Calculated properties

r2SCAN+rVV10 on rescaled r2SCAN geometries predicts that Cl bound to the Ti vacancy in titanium diboride [P6/mmm, hexagonal] (remark: not checked against measurements) has a log10 of the vacancies per host atom needed to trap half of the Cl (100 °C) of -94.3, a log10 of the vacancies per host atom needed to trap half of the Cl (400 °C) of -52.9 and a log10 of the vacancies per host atom needed to trap half of the Cl (800 °C) of -33.7.